{"compound": "orthorhombic Al5InAs6", "space_group": "C222", "method": "r²SCAN", "formation energy from the elements [eV per atom]": -0.59}
{"compound": "Sn2S2SeTe", "space_group": "P3m1", "method": "HSE06+D3(BJ)", "formation energy from the elements [eV per atom]": -0.40}
{"compound": "Zr2RuVN4", "space_group": "P3m1", "method": "LDA", "formation energy from the elements [eV per atom]": -1.13}
{"compound": "monoclinic LiLaCaS3", "space_group": "C2/m", "method": "r²SCAN+rVV10", "formation energy from the elements [eV per atom]": -2.23}
{"compound": "HfIrAgSn", "space_group": "I-4m2", "method": "r²SCAN", "formation energy from the elements [eV per atom]": -0.37}
{"compound": "monoclinic VScO4", "space_group": "P2/c", "method": "GGA-PBEsol", "formation energy from the elements [eV per atom]": -2.93}
{"compound": "hexagonal Ag2BaGe3", "space_group": "P6/mmm", "method": "PET-OMat-S (machine-learned potential)", "formation energy from the elements [eV per atom]": -0.18}
{"compound": "V4GaGeC2", "space_group": "P-6m2", "method": "r²SCAN+SOC", "formation energy from the elements [eV per atom]": -0.59}
{"compound": "monoclinic ScPbO2F", "space_group": "P21/m", "method": "LDA", "remark": "doubtful: it includes the strain energy of another functional's geometry", "formation energy from the elements [eV per atom]": -2.97}
{"compound": "tetragonal PbSnAcKSe4", "space_group": "I-4m2", "method": "optB86b-vdW", "formation energy from the elements [eV per atom]": -1.16}
{"compound": "beta1-V2H", "method": "HSE", "formation energy from the elements [eV per atom]": -0.24}
{"compound": "cubic SnCdRhRu", "space_group": "F-43m", "method": "HSE", "formation energy from the elements [eV per atom]": -0.30}
{"compound": "tetragonal SnAlNaS4", "space_group": "I-4", "method": "r²SCAN", "formation energy from the elements [eV per atom]": -1.02}
{"compound": "monoclinic Zn3PbTeSSe2", "space_group": "Cm", "method": "r²SCAN", "formation energy from the elements [eV per atom]": -0.64}
{"compound": "tetragonal Cu2Pd3V", "space_group": "P4/mmm", "method": "LDA", "formation energy from the elements [eV per atom]": -0.17}
{"compound": "tetragonal Zn2ZrY", "space_group": "P4/mmm", "method": "r²SCAN+SOC", "formation energy from the elements [eV per atom]": -0.33}